compound, space group, system, method, result
α-Al₂O₃, No. 167, "La–C defect pair (La_Al–C_Al), spin-1/2 center with charge 0 and roughly C1 symmetry", r2SCAN on HSE06 geometries, total spin population on the Al atoms 0.03 electrons; total spin population on the C atoms 0.69 electrons; total spin population on the La atoms 0.01 electrons; total spin population on the O atoms 0.27 electrons
AlN, -, "Li–B defect pair (Li_Al–B_Al), spin-1/2 center with charge -1 and roughly C1 symmetry", HSE06, total spin population on the Al atoms 0.01 electrons; total spin population on the B atoms -0.01 electrons; total spin population on the Li atoms 0.02 electrons; total spin population on the N atoms 0.98 electrons